wurtzite aluminium nitride, pair made of an interstitial H atom and a Hf dopant on an Al site (H(i)–Hf(Al)), charge -1, spin 1/2, about C1 symmetry, nucleus: Al with 4 N at 1.87 to 1.92 Å, 2.97 Å from the atom with the most spin
functional: DD-PBE0 on HSE06 geometries
remark: the isotropic part lacks core polarization
isotropic ²⁷Al hyperfine coupling a: 11.8 MHz
axial ²⁷Al hyperfine coupling b (A∥ = a + 2b): 7.96 MHz